Crystal & Space group & Functional & Calculated band gap E$_g$ [eV] \\
\hline
elpasolite Cs2NaLaBr6 & Fm-3m & HSE06 & 5.51 \\
Y3CuSiS7 & P63 & r2SCANh & 2.70 \\
Ca$_2$Ag$_3$Bi$_3$S$_8$ & R$\bar{3}$m, No. 166 & HSE06 & 1.28 \\
La$_4$Ag$_6$O$_4$Se$_5$ & I4/mmm, No. 139 & r²SCAN & 0.71 \\
Cs2Mg4Cd13 & R3m & r²SCAN & 0.00 \\
BaCoF4 & I-42m & r²SCAN & 2.62 \\
NaBaGdWO6 & F-43m & HSE06 & 3.86 \\
CsAgCu2Se2 & C2/m & PBE & 1.75 \\
Co$_2$O(PO$_4$) & C2/c, No. 15 & PBE0 & 3.10 \\
Ba2CdPb & Fm-3m & HSE06 & 0.00 \\
CdMn$_2$O$_3$ & Imm2, No. 44 & r2SCAN+U & 0.15 \\
Lu$_2$Ti$_2$O$_5$Se$_2$ & I4/mmm, No. 139 & DD-r2SCANH with spin-orbit coupling & 1.27 \\